We ran GGA-PBEsol on K4Ag3AuZr2S8 (C2) (-0.8% uniaxial strain along [001]) and found that its energy relative to the unstrained cell is 0.166 meV/atom and its uniaxial stress, positive in tension is -0.265 GPa.
When C20H19NO4 (P-1) ((010) biaxial strain, ε = -1.2%) is calculated with PET-OMAD-S+D3(BJ) (machine-learned potential), the energy relative to the unstrained cell is 0.006 meV/atom and the mean in-plane stress, positive in tension is -0.040 GPa.
We ran PET-OMat-S+D3(BJ) (machine-learned potential) on CdS (R3m) (-1.5% [1-100] uniaxial strain) and found that its energy relative to the unstrained cell is 0.776 meV/atom and its uniaxial stress, positive in tension is -0.653 GPa.
When Ti3VC2P2 (P-3m1) (+1.2% uniaxial strain along [0001]) is calculated with MACE-MPA-0 (machine-learned potential), the energy relative to the unstrained cell is 1.232 meV/atom and the uniaxial stress, positive in tension is 2.756 GPa.
When C15 ErAl2 ((001) biaxial strain, ε = +2.4%) is calculated with SevenNet-0 (machine-learned potential), the energy relative to the unstrained cell is 8.276 meV/atom and the mean in-plane stress, positive in tension is 2.738 GPa.
We ran PET-OMAD-S (machine-learned potential) on NaBiTi2O6 (R3) ((0001) biaxial strain, ε = -1.2%) and found that its energy relative to the unstrained cell is 3.310 meV/atom and its mean in-plane stress, positive in tension is -3.908 GPa.
When Ti4AlN3 (P63/mmc) (+2.4% biaxial strain in the (0001) plane) is calculated with MACE-MPA-0 (machine-learned potential), the energy relative to the unstrained cell is 15.21 meV/atom and the mean in-plane stress, positive in tension is 8.677 GPa.
We ran GGA-PBEsol on Rb3NbO4 (I-42m) ((100) biaxial strain, ε = +4.5%) and found that its energy relative to the unstrained cell is 10.10 meV/atom and its mean in-plane stress, positive in tension is 1.508 GPa.
We ran SevenNet-l3i5 (machine-learned potential) on K2Ti4O9 (C2/m) (+1.2% uniaxial strain along [010]) and found that its energy relative to the unstrained cell is 0.938 meV/atom and its uniaxial stress, positive in tension is 1.821 GPa.
We ran TPSS on hcp Mg ((0001) biaxial strain, ε = +2%) (remark: doubtful: the k-mesh, or the interpolation on it, may be too coarse) and found that its energy relative to the unstrained cell is 3.805 meV/atom and its mean in-plane stress, positive in tension is 1.528 GPa.
When P3Cl14Br (I4/m) (-3% [110] uniaxial strain) is calculated with GGA-PBEsol, the energy relative to the unstrained cell is 0.484 meV/atom and the uniaxial stress, positive in tension is -0.160 GPa.
When C2H6N10O2 (P-1) ((001) biaxial strain, ε = -2%) is calculated with r2SCAN+D4, the energy relative to the unstrained cell is 1.547 meV/atom and the mean in-plane stress, positive in tension is -1.518 GPa.
When RhSnTe (P21/c) ((010) biaxial strain, ε = -3%) is calculated with GGA-PBEsol, the energy relative to the unstrained cell is 27.11 meV/atom and the mean in-plane stress, positive in tension is -6.762 GPa.
We ran MACE-MPA-0 (machine-learned potential) on antiperovskite Ba3SnO (-1.5% [001] uniaxial strain) and found that its energy relative to the unstrained cell is 1.529 meV/atom and its uniaxial stress, positive in tension is -1.003 GPa.
We ran HSE06 on AsTe (Fm-3m) ([001]–[110] shear strain: +1.2%) (remark: doubtful: the k-mesh, or the interpolation on it, may be too coarse) and found that its energy relative to the unstrained cell is 0.029 meV/atom and its shear stress is 0.112 GPa.
We ran PET-OMat-S (machine-learned potential) on W4IrPt3 (Fmm2) (-1.6% uniaxial strain along [010]) and found that its energy relative to the unstrained cell is 6.155 meV/atom and its uniaxial stress, positive in tension is -8.013 GPa.